Simulation summary

## chalcopyrite MgSiP2 [I-42d]
PBEsol with ACBN0's U's results
mean U of the most electronegative anion's p shell by ACBN0: 3.7 eV

## AlHF2 [C2/c]
PBEsol with ACBN0's U's results
mean U of the most electronegative anion's p shell by ACBN0: 12.60 eV